First-principles data

4H-SiC (space group P6₃mc, no. 186), Ti atom occupying a Si lattice site (Ti_Si), polytype 4H, defect charge 0, Si position with 4-fold C coordination at 1.88-1.89 Å by DFT (r2SCAN) (remark: such values missed their lab check) -> C 1s core-electron binding energy shift ΔCEBE referenced to defect-free bulk (initial-state model, mean of 4 atoms at a distance of 2.0 Å from the defect centre) -0.32 eV, Si 2p core-electron binding energy shift ΔCEBE referenced to defect-free bulk (initial-state model, mean of 10 atoms at a distance of 3.1 Å from the defect centre) 0.01 eV, initial-state C 1s core-level shift ΔE_B with respect to the perfect crystal for the atom at 3.1 Å from the defect centre 0.17 eV, C 1s core-electron binding energy shift ΔCEBE referenced to defect-free bulk (initial-state model, mean of 2 atoms at a distance of 3.6 Å from the defect centre) 0.04 eV, initial-state Si 2p core-level shift ΔE_B with respect to the perfect crystal for the atom at 5.0 Å from the defect centre 0.08 eV